Calculated properties

Task: estimate the r2SCAN meta-GGA result for TiTa$_{5}$C$_{3}$ (space group C2/m).
Answer: average Bader volume of Ti 10.0 Å^3, average Bader volume of Ta 15.8 Å^3 and average Bader volume of C 11.8 Å^3

Q: What does r2SCAN meta-GGA give for PtIn$_{7}$GeO$_{8}$ (space group F$\bar{4}$3m)?
A: The average Bader volume of Pt is 26.6 Å^3, the average Bader volume of In is 17.3 Å^3, the average Bader volume of Ge is 7.9 Å^3 and the average Bader volume of O is 13.9 Å^3.

Task: estimate the r2SCAN+rVV10 result for C$_{11}$H$_{14}$N$_{2}$O$_{4}$ (space group P$\bar{1}$).
Answer: average Bader volume of C 9.1 Å^3, average Bader volume of H 5.9 Å^3, average Bader volume of O 15.8 Å^3 and average Bader volume of N 10.0 Å^3

Q: What does r2SCAN meta-GGA give for CaAu$_{2}$Ga$_{6}$ (space group P4/mmm)?
A: The average Bader volume of Ca is 14.1 Å^3, the average Bader volume of Au is 27.0 Å^3 and the average Bader volume of Ga is 17.3 Å^3.

Q: What does r2SCAN meta-GGA give for YPt$_{4}$Cu (space group F$\bar{4}$3m)?
A: The average Bader volume of Y is 13.9 Å^3, the average Bader volume of Pt is 18.8 Å^3 and the average Bader volume of Cu is 14.6 Å^3.

Task: estimate the r2SCAN+rVV10 result for Mg$_{3}$BiSb (space group P3m1).
Answer: average Bader volume of Mg 7.8 Å^3, average Bader volume of Bi 55.7 Å^3 and average Bader volume of Sb 54.5 Å^3

Q: What does r2SCAN+rVV10 give for RbPaSe$_{2}$S (space group P4/mmm)?
A: The average Bader volume of Rb is 29.5 Å^3, the average Bader volume of Pa is 19.3 Å^3, the average Bader volume of Se is 37.5 Å^3 and the average Bader volume of S is 33.0 Å^3.

Q: What does r2SCAN meta-GGA give for SrRu$_{2}$O$_{8}$ (space group C2/c)?
A: The average Bader volume of Sr is 17.8 Å^3, the average Bader volume of Ru is 11.2 Å^3 and the average Bader volume of O is 15.8 Å^3.

Task: estimate the r2SCAN meta-GGA result for CaMg$_{2}$Ni$_{9}$ (space group R$\bar{3}$m).
Answer: average Bader volume of Ca 11.8 Å^3, average Bader volume of Mg 5.8 Å^3 and average Bader volume of Ni 14.8 Å^3

Q: What does r2SCAN meta-GGA give for Mg$_{6}$ZrBi (space group Amm2)?
A: The average Bader volume of Mg is 14.4 Å^3, the average Bader volume of Zr is 51.3 Å^3 and the average Bader volume of Bi is 46.3 Å^3.

Q: What does r2SCAN meta-GGA give for W$_{2}$RhPt (space group P4/mmm)?
A: The average Bader volume of W is 13.8 Å^3, the average Bader volume of Rh is 14.8 Å^3 and the average Bader volume of Pt is 17.3 Å^3.

Q: What does r2SCAN meta-GGA give for La6Au2CN (space group P21/c)?
A: The average Bader volume of La is 24.8 Å^3, the average Bader volume of Au is 39.3 Å^3, the average Bader volume of C is 18.6 Å^3 and the average Bader volume of N is 16.3 Å^3.

Task: estimate the r2SCAN meta-GGA result for CaAg$_{2}$F$_{8}$ (space group P4/mcc).
Answer: average Bader volume of Ag 14.2 Å^3, average Bader volume of Ca 11.3 Å^3 and average Bader volume of F 14.8 Å^3

Q: What does r2SCAN meta-GGA give for V8W3Al (space group R3m)?
A: The average Bader volume of V is 11.8 Å^3, the average Bader volume of W is 20.5 Å^3 and the average Bader volume of Al is 12.3 Å^3.

Q: What does r2SCAN meta-GGA give for PaPt$_{6}$In (space group P4/mmm)?
A: The average Bader volume of Pa is 16.1 Å^3, the average Bader volume of Pt is 17.8 Å^3 and the average Bader volume of In is 13.7 Å^3.

Task: estimate the r2SCAN meta-GGA result for Na2BiPuS4 (space group P2/m).
Answer: average Bader volume of Na 9.6 Å^3, average Bader volume of Bi 21.8 Å^3, average Bader volume of Pu 20.5 Å^3 and average Bader volume of S 32.5 Å^3

Task: estimate the r2SCAN meta-GGA result for Sc12Ni5Sn (space group Immm).
Answer: average Bader volume of Sc 15.1 Å^3, average Bader volume of Ni 26.5 Å^3 and average Bader volume of Sn 41.7 Å^3

Task: estimate the r2SCAN meta-GGA result for HfTaCr4 (space group F-43m).
Answer: average Bader volume of Hf 13.3 Å^3, average Bader volume of Ta 16.5 Å^3 and average Bader volume of Cr 13.7 Å^3

Task: estimate the r2SCAN meta-GGA result for ScCrPt$_{4}$Ga$_{2}$ (space group P4/mmm).
Answer: average Bader volume of Sc 9.2 Å^3, average Bader volume of Cr 10.1 Å^3, average Bader volume of Pt 19.5 Å^3 and average Bader volume of Ga 12.1 Å^3

Task: estimate the r2SCAN meta-GGA result for Cr$_{2}$HfS$_{4}$ (space group C2/m).
Answer: average Bader volume of Cr 10.4 Å^3, average Bader volume of Hf 12.9 Å^3 and average Bader volume of S 23.8 Å^3

Q: What does r2SCAN meta-GGA give for CeOs$_{2}$ (space group Fd$\bar{3}$m)?
A: The average Bader volume of Ce is 17.5 Å^3 and the average Bader volume of Os is 18.6 Å^3.

Q: What does r2SCAN meta-GGA give for CsK$_{2}$Au$_{3}$ (space group P4/mmm)?
A: The average Bader volume of Cs is 35.0 Å^3, the average Bader volume of K is 20.5 Å^3 and the average Bader volume of Au is 40.3 Å^3.

Q: What does r2SCAN+U give for ZnCrO(AsO$_{4}$) (space group Pnma)?
A: The average Bader volume of Zn is 11.1 Å^3, the average Bader volume of Cr is 7.9 Å^3, the average Bader volume of As is 7.5 Å^3 and the average Bader volume of O is 13.8 Å^3.

Q: What does r2SCAN+rVV10 give for NaTl$_{2}$AsCl$_{6}$ (space group R$\bar{3}$)?
A: The average Bader volume of Na is 8.6 Å^3, the average Bader volume of Tl is 31.8 Å^3, the average Bader volume of As is 13.5 Å^3 and the average Bader volume of Cl is 29.9 Å^3.